Computed values

* Tl₃GaO₄Cl₄ in #42: r2SCAN+D3(BJ) density 6.203 g/cm³, mean distance to the nearest neighbour 2.216 Å, lattice constant a 7.222 Å, lattice constant b 8.054 Å, lattice constant c 16.36 Å, mean distance from Tl to its 6 nearest neighbours 2.385 Å
* TaZn₇ in #225: r2SCAN density 8.966 g/cm³, mean distance to the nearest neighbour 2.755 Å, lattice constant a 7.792 Å, mean distance from the Ta site to its 12 nearest neighbours 2.755 Å
* AlB₃N₃As in #6: r2SCAN density 3.652 g/cm³, mean distance to the nearest neighbour 1.611 Å, lattice constant a 5.022 Å, lattice constant b 2.685 Å, lattice constant c 6.117 Å, β of the conventional cell 103.6 °
* HfAgGa in #187: r2SCAN density 11.06 g/cm³, mean distance to the nearest neighbour 2.722 Å, lattice constant a 4.468 Å, lattice constant c 3.092 Å, mean distance from the Ag site to its 3 nearest neighbours 2.580 Å
* TiCu₂Zn in #225: r2SCAN density 7.642 g/cm³, mean distance to the nearest neighbour 2.569 Å, lattice constant a 5.933 Å, mean distance from the Cu site to its 12 nearest neighbours 2.702 Å
* In₆AlAs₇ in #160: r2SCAN density 5.321 g/cm³, mean distance to the nearest neighbour 2.600 Å, lattice constant a 4.275 Å, lattice constant c 73.36 Å, mean distance from the As site to its 4 nearest neighbours 2.619 Å
* Al5As4Sb in I-4: r2SCAN density 3.837 g/cm³, mean distance to the nearest neighbour 2.481 Å, lattice constant a 9.130 Å, lattice constant c 5.777 Å, mean distance from the Al site to its 4 nearest neighbours 2.503 Å
* Zr4Ta4Se3S in I4mm: r2SCAN+D3(BJ) density 9.644 g/cm³, mean distance to the nearest neighbour 2.697 Å, lattice constant a 4.966 Å, lattice constant c 18.96 Å, mean distance from the Zr site to its first shell of neighbours 2.987 Å